Q: What does DFT (PBEsol) give for the band of the rock of CH3 bonded to Si (mixed with the antisymmetric Si-C stretch of CH3 bonded to Si; motion of the slab's own bonds; the 3rd highest in wavenumber of 3 such; 2 modes per cell) at the reacting site before the step O-SiMe3* + SiH2(NEt2)2 → O-SiH2(NEt2)* + SiMe3(NEt2) (earlier: SiMe3(NMe2) binds at O-H and loses NMe2 as HNMe2) on α-cristobalite SiO₂(101) slab bearing 4.9 single silanols (≡Si-OH) per square nanometer of surface (cell covering 1.6 square nanometres) (remark: not checked against measurements; less sure, as it couples to atoms that were held)?
A: The infrared intensity (per cell, field normal to the surface) is 0.1 km/mol.